Mn3Fe3GeAs2 [#189] | r2SCAN | mass per unit volume 7.19 g/cc | cohesion energy 3.89 eV/atom | Fermi-level density of states 0.52 per eV per atom
SrFeScO4 [R3m] | r2SCAN+U | mass per unit volume 4.24 g/cc | energy above the convex hull of competing phases 169 meV/atom
CsKGe2I6 [#146] | r2SCAN+rVV10 | mass per unit volume 4.28 g/cc | energy above the convex hull of competing phases 24 meV/atom | cohesion energy 2.71 eV/atom
K2P3 [#69] | r2SCAN | mass per unit volume 1.98 g/cc | energy above the convex hull of competing phases -36 meV/atom | cohesion energy 2.94 eV/atom